With r2SCAN, we obtain for an O atom (bonded to 1 Ga and 3 Zn; 2.64 Å from the defect) at an O vacancy holding one H (charge -1; as H on metal; the missing O was bonded to 1 In, 1 Ga and 2 Zn; nearest metals Zn at 1.6 Å, In at 2.0 Å, In at 2.2 Å, Zn at 2.3 Å and Ga at 3.0 Å) in amorphous oxide with a metal composition of In:Ga:Zn = 4:2:3 (remark: such values missed their lab check; a learned potential made the glass; it may ionize in a larger cell; metals trap two of the electrons, and in HSE06 such forms are almost never as stable as charge +1) a ¹⁷O quadrupolar coupling constant C_Q of 3.84 MHz and an EFG asymmetry parameter η of 0.36.
Calculations on the reaction MoO2(acac)2(g) + 4 NH3(g) → Mo(s) + 4 HCN(g) + 6 CO(g) + 11 H2(g) (acac: acetylacetonate) with RPBE//rev-vdW-DF2 (remark: this method missed its lab check, putting depositions too far uphill) yield an electronic reaction energy ΔEr of 16.85 eV, a free energy of reaction, ΔGr, at 200 °C and a partial pressure of 1 bar for each gas of 3.39 eV, a free energy of reaction, ΔGr, at 300 °C and a partial pressure of 1 bar for each gas of 1.17 eV and a free energy of reaction, ΔGr, at 400 °C and a partial pressure of 1 bar for each gas of -1.06 eV.
Calculations on He trapped at a vacancy of Ti in TiN (Fm-3m) with r2SCAN (remark: not checked against measurements) yield a log10 of the vacancy-to-host-atom ratio at which half of the helium is trapped at 100 °C of -53.9, a log10 of the vacancy-to-host-atom ratio at which half of the helium is trapped at 400 °C of -30.0 and a log10 of the vacancy-to-host-atom ratio at which half of the helium is trapped at 800 °C of -18.9.
With PW6B95-D3(BJ)//ωB97X-D3(BJ), we obtain for the gas-phase addition MoO2Cl2 + HCHO → Mo(HCOO)(OH)Cl2 (remark: not checked against measurements) a TS enthalpy at 298 K vs. separated reactants (triplet path, step 1 of 2) of 234.9 kJ mol⁻¹.